DFT results

We ran r²SCAN with HSE06 band edges on interstitial Ag in Ag2Ti4O9 (space group C2/m) and found that its charge-state transition level (+1/0) referenced to the VBM is 3.05 eV and its donor ionization energy (+1/0) is 0.12 eV.
We ran PBE0 on indium at the gallium position paired with lithium at the gallium position in monoclinic Ga2O3 (remark: the host may rearrange around In_Ga–Li_Ga(+1)) and found that its charge-state transition level (+1/0) referenced to the VBM is 1.29 eV.
When a lithium antisite on the lanthanum site in tetragonal Li5La5Si4N12 (space group P-4b2, No. 117) (2d site at (0, 0.5, 0.5)) is calculated with r²SCAN with HSE06 band edges (remark: further charges may be stable), the FWHM at 300 K of the luminescence from electron capture by a centre of charge -1 is 0.52 eV.
We ran r²SCAN+rVV10 with HSE06 band edges on chlorine at the oxygen position in tetragonal PrOBr (space group P4/nmm, No. 129) (remark: further charges may be stable) and found that its ZPL energy for hole capture by the 0 charge state is 5.08 eV.
When the (011) surface of C9H10AgNO2 (space group P21) (ending in H over H, half a plane of H and C2H, from the bulk band edges) is calculated with r²SCAN+rVV10, the E_vac − E_VBM is 5.46 eV.
When monoclinic LiSO3Cl (space group C2/m, No. 12) is calculated with r²SCAN+rVV10, the energy above the hull (EAH) is 0.0 meV per atom, the cohesive energy is 4.02 eV atom⁻¹ and the density is 2.12 g/cm3.
When a (0001)-oriented surface of CaAl2Si2-type BaCd2As2 (terminated by Cd over As, from the bulk band edges) is calculated with r²SCAN+rVV10, the E_vac − E_VBM is 4.40 eV.
We ran r²SCAN+U on the (10-1) surface of Sr2CoWO6 (space group P21/c) (ending in O over O and O, from the bulk band edges) and found that its E_vac − E_VBM is 5.94 eV.
When a (001)-oriented surface of stannite Cu2MnSnS4 (space group I-42m, No. 121) (terminated by half a layer of Cu over 2 S, from the bulk band edges) is calculated with DFT-r2SCAN, the E_vac − E_VBM is 5.02 eV.
We ran r²SCAN with HSE06 band edges on silicon at the aluminum position in orthorhombic AlTaO4 (space group Pbcn, No. 60) (remark: further charges may be stable) and found that its emission FWHM at 300 K for hole capture in charge state 0 is 0.65 eV.
When an oxygen monovacancy in cubic Ba2PtZrO6 (space group Fm-3m, No. 225) is calculated with r²SCAN with HSE06 band edges (remark: further charges may be stable), the number of unpaired electrons (q = +2) is 0.00, the number of unpaired electrons (q = +1) is 1 and the number of unpaired electrons (q = 0) is 0.00.
We ran r²SCAN+rVV10 with HSE06 band edges on phosphorus at the silicon position in monoclinic BaGeSiS4 (space group P2_1/m, No. 11) (in the growth limit that most favours this defect) and found that its defect formation energy with EF halfway between the VBM and CBM is 1.12 eV.